DFT results

crystal & space group & case & method & remark & result \\
\hline
Mo(110), with half a layer of O in threefold hollows (2×1) & - & O atom (bonded to C) of intact adsorbed tricarbonyl(2,3-dimethylbutadiene)ruthenium, coverage 0.89 per nm² & r2SCAN+rVV10 & at best metastable, as a reacted form is lower & bond length d(O-C) 1.14 Å; height above the topmost non-hydrogen atom of the adsorbate-free surface 2.9 Å \\
the aqueous cleavage of the Si-N bond of Si(NH2)3-NHSi(NH2)3 (a cluster model of silicon nitride) by HF with H3O⁺ & - & 3 further explicit waters, etchant at 1 mol/L, its parts already together, associative path & LC-ωPBE-D3(BJ)/SMD//B3LYP-D4 & this method missed its lab check; probably overstates the barrier, as another protonated group would leave first; ωB97M-V's Si-N barriers are far below those from measured etch rates & Gibbs free energy barrier at 25 °C (largest rise from the reactants or any preceding minimum) 54.7 kJ mol⁻¹; log10(k_Eyring/s⁻¹) per bond at 25 °C with 1 mol/L pre-associated etchant 3.2 \\
ditantalum nitride (Ta2N) & P-31m & Cu interstitial defect (Cu_{i}) & r2SCAN meta-GGA & not checked against measurements & E_sol(Cu) vs. bulk Cu 4.38 eV \\
amorphous indium-gallium oxide (3:1 In:Ga) & - & O atom (bonded to 2 In and 1 Ga; 2.41 Å from the defect) at interstitial H (charge -1; as a hydroxyl; nearest metals In at 2.6 Å, In at 2.7 Å, In at 2.8 Å, In at 2.9 Å and In at 3.1 Å) & r2SCAN meta-GGA & not checked against measurements; a learned potential made the glass; it may ionize in a larger cell; metals trap two of the electrons, and in HSE06 such forms are almost never as stable as charge +1; without the cell's charged background, about 0.2 eV higher per unit of positive charge; with the core hole its sign may differ & initial-state O 1s core-level binding energy shift relative to the O average in the defect-free film -0.34 eV; initial-state O 1s core-level shift (CLS) from the same atom's binding energy in the pristine structure -0.38 eV \\
*CH3C(CH)(CH3)NH2 → *CH3C(C)(CH3)NH2 + *H over Ni(111) & - & - & optB88-vdW//rev-vdW-DF2 & the same calculation in rev-vdW-DF2 missed its lab check & E_TS − E_IS, with the adsorbed reactant as initial state 0.40 eV \\
gas-phase reaction CoCp(C2H4)2 + NH3 → Co(NH2)(C2H4)2 + CpH & - & - & PBE0-D3(BJ)//ωB97M-V & not checked against measurements; the products need a change of spin; the barrier from the reactants' complex may be much higher & enthalpy of activation at 298 K (one step, relative to separated reactants) 163.9 kJ mol⁻¹ \\
IGZO (InGaZnO4) & P2/m & Si–vacancy complex (Si_{Ga}–V_{Zn}), with its cations ordered, in its lowest form at each charge & HSE06 hybrid DFT & not checked against measurements & relaxation volume in charge state -1 with the Fermi level at the valence band maximum -3.2 Å3; charge-state -1 relaxation volume, Fermi level pinned to the conduction band edge -6.9 Å3; sensitivity of the defect formation energy to biaxial tensile strain in the (001) plane, charge state -1, electron chemical potential at the VBM 18 meV/%; slope of defect formation energy vs. tensile strain, uniaxial stress along [100], charge -1, Fermi level at the valence band edge -18 meV/% \\
Sr3Ge2N2 & P2_1/m & r2SCAN structure, axes b < a < c & DFT (PBEsol) & - & v_F (Fermi-surface average) 5.10 ×10⁵ m/s \\
+2 charge state of the peroxide created when holes self-trap in amorphous 1:3:6 In-Ga-Zn oxide & - & on atoms within a few Å of an O site at the top of the valence band, originally bonded to Zn at 1.83 Å, Zn at 1.84 Å, Zn at 1.89 Å, Fermi level at the conduction band minimum, against the perfect film & r2SCAN meta-GGA & a learned potential made the glass; not checked against measurements, and a related check on crystals missed; one site in one model; the holes would rather be in the valence band & E_form, charge state +2 4.03 eV \\
ruthenium (Ru) & P6_3/mmc & interstitial P diffusion, at the highest saddle for diffusion along [001], P next to 3 Ru & r2SCAN meta-GGA & - & vibrational quantum of P for the lower of two modes orthogonal to the reaction coordinate (rigid host) 78 meV; higher P vibrational frequency ħω normal to the jump path in a rigid host lattice 78 meV \\
P21/c-phase ZrO2 with 12.5% of cation sites Y, 6.25% of cation sites Ge and 3.12% of O sites vacant to compensate charge & - & stress-free, one quasi-random Zr26Y4Ge2O62 cell & DFT (PBEsol) & - & mean static relative permittivity at constant strain 19.5; lowest principal clamped static permittivity ε^S 17.1; intermediate principal static dielectric constant at constant strain 19.9; maximum principal static dielectric constant, strain-clamped 21.4 \\
gaseous Ge(NHMe)(NEtMe) & - & name: (ethylmethylamido)(methylamido)germanium & ωB97X-D3(BJ) & - & Hirshfeld charge of the germanium atom 0.23 e; Hirshfeld charge on the methylamido ligand -0.12 e; Hirshfeld charge on the NEtMe ligand -0.11 e \\
third transition state in the aqueous cleavage of the Si-N bond of Si(NHSiH3)3-NH2 (a cluster model of silicon nitride) by H3PO4 with H3O⁺ & - & 3 further explicit waters, etchant at 1 mol/L, its parts already together, associative path; at this point: Si-N breaks & B3LYP-D4/C-PCM & - & Si–N distance to the leaving group 2.921 Å; absolute value of the imaginary frequency 61 cm-1 \\
Ge–O bond breaking by H3PO4(aq) in the oxide of SiGe modeled as a Ge(OH)3-OSiH3 cluster & - & 3 further explicit waters, etchant at 1 mol/L, associative path & LC-ωPBE-D3(BJ)/SMD//B3LYP-D4 & this method missed its lab check; in ωB97M-V/SMD it lies below a neighboring minimum, so is no barrier from that side & Gibbs free energy of TS3 (Ge-O bond cleavage) relative to the separated reactants at 25 °C 39.2 kJ mol⁻¹ \\
180° domain boundary on (10-10) in wurtzite Al0.870La0.130N & - & the zigzag inversion boundary IDB*, one random arrangement of 216 sites & r2SCAN on r2SCAN+rVV10 geometries & not checked against measurements; the walls aren't all flat & σ_DW 186 mJ/m²; average domain wall migration barrier per unit area for a one-step advance of a flat wall 561 mJ/m² \\
stack of 5 WS2 monolayers arranged as AbA CaC AcA CbC BcB & - & sites lettered from the bottom, anions in capitals & rev-vdW-DF2 with spin-orbit coupling & not checked against measurements & conduction band edge at a fraction 0.53 of the path from Γ to K with respect to the vacuum level above the slab -4.403 eV; CBM weight on layer 1 from the bottom 2 %; CBM weight on layer 2 from the bottom 14 %; CBM weight on layer 3 from the bottom 51 %; CBM weight on layer 4 from the bottom 28 %; CBM weight on layer 5 from the bottom 5 % \\